GGA-PBEsol run on Li5CuO4 in P-1, (100) surface, 9.9 Å film finished: ionisation energy = 4.26 eV
r2SCAN meta-GGA run on BaCaZnBi2 in Cmc21, (100) surface, 7.1 Å film finished: ionisation energy = 3.53 eV
HSE06 hybrid DFT run on STeW, point defect S_W^{0} (6-fold site) in a sheet, 36-atom simulation cell finished: ionisation energy = 5.00 eV
HSE06+D3 run on IScTe in #59, nanosheet, number of layers: 2 finished: ionisation energy = 5.64 eV
PBEsol+D3 run on AuCsSe2Te(001) in #15, 14.5 Å thick film finished: ionisation energy = 4.64 eV
r2SCAN+D3(BJ) run on YbOBr in P4/nmm, sheet, 1 layer (remark: 4f levels left out) finished: ionisation energy = 7.58 eV
HSE06 hybrid DFT run on CuFeO3SSr2(100) in #129, 7.7 Å thick film finished: ionisation energy = 4.02 eV
r2SCAN meta-GGA run on As2GaIn4Sb3(010) in #44, 8.9 Å thick film finished: ionisation energy = 4.76 eV
r2SCAN+D4 run on Bi2O2Se in C2/c, (001) surface, 11.5 Å film finished: ionisation energy = 6.30 eV [observed: Bi2O2Se (I4/mmm): ionisation energy = 5.1 eV (n-type, valence band level)]
HSE03 run on HfPt2S3Se3 in #8, nanosheet, 1L (remark: doubtful) finished: ionisation energy = 5.98 eV
HISS run on W2S3Te, sheet (remark: doubtful) finished: ionisation energy = 6.43 eV
HISS+SOC run on Br2NbO, point defect Sb_Nb in a sheet, on 1 of 8 sublattice sites finished: ionisation energy = 6.44 eV
vdW-DF3-opt2 run on CuHfS3Tl(110) in #63, 10.6 Å thick film finished: ionisation energy = 5.03 eV
HSE06+D3(BJ) run on ordered MoS0.6Se1.4 in #8, nanosheet, number of layers: 2 (remark: doubtful) finished: ionisation energy = 5.70 eV
HISS run on S3Se3TiZr2, point defect Ta_Zr (next to 3 S and 3 Se) in a sheet, on 1 of 6 sublattice sites (remark: doubtful: the run may have ended in a false, metastable or unconverged electronic or spin state) finished: ionisation energy = 6.30 eV
GGA-PBEsol run on Li3Tl2Br5 in C2/m, (010) surface, 8.3 Å film finished: ionisation energy = 6.19 eV
GGA-PBEsol run on alpha-O2Te(101) in #92, 4.1 Å thick film finished: ionisation energy = 5.83 eV
r2SCAN meta-GGA run on SrThCl6 in R-3, (10-10) surface, 9.8 Å film finished: ionisation energy = 7.03 eV
LAK run on Pb2CdS3 in Immm, (001) surface, 12.1 Å film finished: ionisation energy = 4.78 eV
r2SCAN+D3(BJ) run on Sb2SeTe2 in #11, nanosheet, number of layers: 3 finished: ionisation energy = 4.97 eV
HSE06 hybrid DFT run on Al2GaN3(100) in #119, 6.3 Å thick film finished: ionisation energy = 6.43 eV
HSEsol run on CrLaS3(010) in #62, 5.7 Å thick film finished: ionisation energy = 5.90 eV
DFT-LDA run on In2AsSb in I-42d, (110) surface, 13.4 Å film finished: ionisation energy = 4.87 eV
MGGAC run on CaHI, Sr substituting for Ca in a sheet, 25% Sr finished: ionisation energy = 7.25 eV